Within PET-OMat-S (machine-learned potential), the (101) surface plane of FeMn in P4/mmm, no. 123 (11.9 Å film) is found to have a surface formation energy of 2.51 J/m^2.
C$_3$HfNbTi in P3m1, no. 156 was studied in PET-OMAD-S (machine-learned potential), where its formation enthalpy equals -0.88 eV per atom.
O$_8$Sn$_3$Zr in R$\bar{3}$, no. 148 was studied in PET-OMAD-S (machine-learned potential), where its average volume per atom equals 11.3 Å^3/atom.
Lu$_2$NbO$_{16}$Si$_4$Ta in P$\bar{4}$m2, no. 115 was studied in PBE, where its lattice constant a equals 6.656 Å and its length of lattice vector c equals 5.971 Å.
Within LDA, the (101) surface plane of Ca$_3$Cl$_2$Cu$_2$O$_4$ in I4/mmm, no. 139 (11.4 Å film) (remark: doubtful: it includes the strain energy of another functional's geometry) is found to have a surface formation energy of 1.23 J/m^2.
Within r2SCAN, ordered Zn$_{0.25}$Cd$_{0.75}$O in P$\bar{4}$3m, no. 215 (remark: doubtful: it includes the strain energy of another functional's geometry) is found to have a mixing enthalpy with respect to F$\bar{4}$3m ZnO and F$\bar{4}$3m CdO of 13.29 meV/atom.
The (11$\bar{2}$0) surface plane of CdMg$_2$O$_4$Zn in P3m1, no. 156 (6.7 Å film) was studied in SCAN (remark: doubtful: it includes the strain energy of another functional's geometry), where its surface formation energy equals 1.14 J/m^2.
Within PBE, the (100) surface plane of GeSiW in P4/nmm, no. 129 (8.1 Å film) is found to have an electron work function of 4.77 eV.
Within SevenNet-l3i5 (machine-learned potential), a neutral O interstitial defect in ordered Ga$_{0.5}$Al$_{0.5}$P in R3m, no. 160 (28-atom cell, from the pure elements) is found to have a formation energy E$_f$ of -1.74 eV.
Pb incorporated on the In sublattice in GaInMgO$_4$ in R3m, no. 160 (1 in 4) was studied in r2SCAN (remark: doubtful), where its total spin magnetic moment of the cell equals 0.125 μB and its max. atomic spin moment m$_s$ equals 0.021 μB.
Bi substituting for Ag in Cr2AgTe4 in I41/amd (1 in 4) was studied in PBEsol (remark: doubtful), where its mean density of states in a window of roughly ±0.4 eV centred on E$_F$ equals 0.294 states/eV per atom and its spin polarization ratio near the Fermi energy equals 46.91 %.
A neutral O interstitial in Ba3ZrTi2O9 in P-3m1 (30-atom cell, from the pure elements) was studied in PBE (remark: doubtful: it includes the strain energy of another functional's geometry), where its formation energy E$_f$ equals 4.65 eV.
Measurements on bulk BP (zincblende, F-43m) find a band gap of 2.1 eV (300 K). The (110) surface of zinc-blende BP in F-43m (6.4 Å film) was studied in WC, where its calculated band gap equals 0.63 eV.
BaCo$_3$O$_6$Sr$_2$ in C2, no. 5 was studied in PET-OMat-S (machine-learned potential), where its transverse wave speed c$_T$ in a polycrystalline solid equals 2.389 km/s and its Θ$_D$ (elastic) equals 315.4 K.
A neutral N vacancy (next to 6 Mo) in TiMo3N4 in P63/mmc (32-atom cell) was studied in PBEsol, where its average displacement of first-nearest-neighbor atoms away from the defect site equals 0.035 Å and its maximum host-atom displacement Δr$_{max}$ equals 0.037 Å.
Within PBEsol, Zr incorporated on the W sublattice (site 2 of 4) in ordered WGe$_{0.75}$Si$_{1.25}$ in Cm, no. 8 (1 in 12) is found to have a ΔE$_{sub}$ of -0.68 eV.
Within LDA, a neutral O vacancy in a sheet of ZnH2O2 (35-atom cell) (remark: doubtful) is found to have an electron affinity (EA) of 1.51 eV.
Within LDA, the (010) surface of FeB-type TiSi in Pnma (3.6 Å film) is found to have an electron work function of 4.51 eV.
The (001) surface plane of B1 hafnium mononitride (11.3 Å film) was studied in PBE, where its surface formation energy equals 1.44 J/m^2.
A neutral Si vacancy (site 1 of 4) in Ca3LaSi8 in P-4m2 (24-atom cell, from the pure elements) was studied in MACE-MPA-0 (machine-learned potential), where its formation energy E$_f$ equals 0.29 eV.
A neutral Xe interstitial in NaCuSe in P4/nmm (24-atom cell, from the pure elements) was studied in r2SCAN (remark: doubtful: it includes the strain energy of another functional's geometry), where its formation energy E$_f$ equals 5.77 eV.
Within PBEsol, RuCoAl2 in Fm-3m is found to have a mean density of states in a window of roughly ±0.2 eV centred on E$_F$ of 0.601 states/eV per atom and a Fermi-surface average of v$_F$ of 4.318 10⁵ m/s.
Within PW91, the (100) surface plane of lithium aluminum bromide in Cmmm, no. 65 (4.2 Å film) is found to have an electron work function of 5.98 eV.
lanthanum hexaboride in Pm$\bar{3}$m, no. 221 was studied in PBEsol, where its mean density of states in a window of roughly ±0.4 eV centred on E$_F$ equals 0.125 states/eV per atom.